hexagonal magnesium boronitride; DSH; calculated maximum gap around the Fermi energy: 3.495 eV; calculated energy gap between occupied and unoccupied states: 3.495 eV